Crystal & Theory & Remark & Result \\
\hline
a-Hf$_{0.65}$Ti$_{0.18}$La$_{0.17}$O$_{1.915}$ & r2SCAN & a learned potential made the glass & static dielectric constant ε$_0$ 20.0 \\
amorphous Si71Ti17Na12 oxide & r2SCAN & a learned potential made the glass & static dielectric constant ε$_0$ 5.54 \\
a-Hf$_{0.8}$Al$_{0.2}$O$_x$N$_y$ (N/(N+O) = 0.46) & r2SCAN & a learned potential made the glass & static dielectric constant ε$_0$ 21.6 \\
amorphous Si39Ca35B26 oxide & r2SCAN with HSE06's shift & a learned potential made the glass & calculated E$_{Tauc}$ 6.66 eV; index of refraction at 633 nm 1.593 \\
a-Ge$_8$P$_7$S$_{31}$Se$_{54}$ & r2SCAN with HSE06's shift & a learned potential made the glass & index of refraction at 1550 nm 2.396 \\
a-As$_{15}$Ge$_{19}$Se$_{66}$ & r2SCAN with HSE06's shift & a learned potential made the glass & index of refraction at 1550 nm 2.535 \\
a-Sn$_{0.68}$Zn$_{0.23}$Hf$_{0.09}$O$_{1.77}$ & r2SCAN & a learned potential made the glass & static dielectric constant ε$_0$ 14.2 \\
a-As$_{40}$Se$_{43}$Te$_{17}$ & r2SCAN with HSE06's shift & a learned potential made the glass & index of refraction at 1550 nm 3.187 \\
a-Si$_{0.21}$C$_{0.74}$N$_{0.05}$ (2.865 g/cc) & r2SCAN+rVV10 & a learned potential made the glass & elastic modulus 336 GPa; average CN 3.58; average nearest-neighbor bond length 1.672 Å; formation energy relative to the pure elements 0.457 eV atom⁻¹; pressure 4.3 GPa \\
a-Hf$_{0.52}$Si$_{0.32}$La$_{0.16}$O$_{1.92}$ & r2SCAN & a learned potential made the glass & static dielectric constant ε$_0$ 13.8 \\
a-As$_{27}$Se$_{13.1}$Te$_{59.9}$ & a learned potential & - & mass per unit volume 5.332 g/cc; atomic number density 30.01 atoms/nm³; mean coordination number (MCN) 2.456 \\
a-Hf$_{0.58}$Ti$_{0.21}$Si$_{0.11}$Y$_{0.1}$O$_{1.95}$ & r2SCAN with HSE06's shift & a learned potential made the glass & calculated E$_{Tauc}$ 4.48 eV; index of refraction at 633 nm 2.077 \\
a-In$_6$Se$_{94}$ & r2SCAN with HSE06's shift & a learned potential made the glass & index of refraction at 1550 nm 2.662 \\
a-La$_{0.5}$Si$_{0.28}$Al$_{0.22}$O$_{1.64}$ & HSE06 & a learned potential made the glass & calculated band gap E$_g$ including band-tail states 5.51 eV \\
a-Hf$_{0.92}$Sc$_{0.08}$O$_{1.96}$ & r2SCAN & a learned potential made the glass & static dielectric constant ε$_0$ 20.9 \\
a-Ti$_{0.75}$Ge$_{0.15}$Al$_{0.1}$O$_{1.95}$ & r2SCAN+rVV10 & a learned potential made the glass & density (d) 3.905 g/cc; elastic modulus 109 GPa; mean cation coordination number 5.23; average nearest-neighbor bond length 1.906 Å; formation energy relative to the pure elements -3.04 eV atom⁻¹ \\